Task: estimate the r2SCAN and r2SCAN+rVV10 result for InSeS (No. 14).
Answer: highest LO frequency of the IR-active modes 325 cm-1

Task: estimate the r2SCAN and r2SCAN+rVV10 result for Mg2In2Te5 (P-3m1).
Answer: ε$_{inf}$ 8.05, ε$_0$ − ε$_∞$ 7.09, refractive index 2.84, birefringence δ 0.169, reflectance in the transparent region below the gap 0.229 and electronic dipole polarizability 48.6 Å³ per formula unit

Q: What does r2SCAN and r2SCAN+rVV10 give for Ba$_2$GeSb$_4$S$_{10}$ (No. 135)?
A: The static dielectric constant κ is 20.2.

Task: estimate the r2SCAN result for KYO$_2$ (No. 166) (for T = 300 K).
Answer: third- to second-order force ratio F$_3$/F$_2$ in percent at classical thermal displacements 17, percent of heat-carrying phonon scattering due to four-phonon processes 8 and percentage contribution of tunneling to thermal conductivity 2